Simulation summary

With PET-MAD-S 1.6+D3(BJ) (machine-learned potential), we obtain for AlAsO4 (Cmmm) a lowest ω_opt(Γ) (< 0 if imaginary) of 182.1 1/cm, an isotropic average of the lattice thermal conductivity tensor at 300 K of 50.58 W/(m K) and a mean phonon thermal conductivity κph at 300 K, excluding phonon-isotope scattering of 50.69 W/(m K).
With LDA, we obtain for Nb2Pb intermetallic (I4/mmm) a lowest ω_opt(Γ) (< 0 if imaginary) of 139.2 1/cm.